Calculated properties

Crystal	Space group	Case	Functional	Remark	Result
third transition state in the aqueous cleavage of the Si-N bond of Si(NH2)-NH at a corner of the cage Si4(NH)6, whose other corners bear H (a cluster model of silicon nitride) by F⁻	-	3 further explicit waters, etchant at 1 mol/L, associative path; at this point: Si-N breaks	B3LYP-D4/C-PCM	-	Si-N distance (bond to the leaving group) 2.499 Å; magnitude of the imaginary frequency 144 cm-1
hydrolytic Si–O scission in aqueous acid (H<sub>3</sub>O⁺) of the Si(OH)<sub>3</sub>-OGe(OH)<sub>3</sub> cluster representing the oxide of SiGe	-	3 further explicit waters, etchant at 1 mol/L, associative path	PBE0-D3(BJ)/SMD//B3LYP-D4	this method missed its lab check; in ωB97M-V/SMD it lies below a neighboring minimum, so is no barrier from that side; probably too high, as the hydronium must stay beside the bond	Gibbs energy of the second transition state relative to the separated reactants (H transfer, 25 °C) 72.7 kJ/mol; Gibbs energy of the third transition state relative to the separated reactants (Si-O breaks, 25 °C) 83.2 kJ/mol
yttrium-doped wurtzite Al<sub>0.67</sub>Sc<sub>0.33</sub>N (16.7% of cation sites)	-	(0001) film at 0% biaxial strain, one quasi-random Al24Sc16Y8N48 cell	LDA	the same calculation in r2SCAN+rVV10 missed its lab check	electromechanical coupling kt² 33.2 %
ZnInGaO4	R3m	Cr on Zn's site, ordered model, charge +2, 2 unpaired electrons	GGA-PBEsol	its small supercell probably lowers the symmetry	distance from Cr to O (the 3 nearest O) 1.80 Å; stretching force constant between Cr and O (the 3 nearest O) 14.0 eV/Å²; distance from Cr to O (the 4th nearest O) 1.89 Å; stretching force constant between Cr and O (the 4th nearest O) 6.0 eV/Å²; distance from Cr to O (the 5th nearest O) 2.15 Å; stretching force constant between Cr and O (the 5th nearest O) -0.3 eV/Å²